Calculated properties

At the DFT-HSE06 level, AgZnGaS3 (Cm) (biaxially strained by +2% in the (001) plane, cell otherwise fixed) shows a computed minimum direct band gap of 1.829 eV.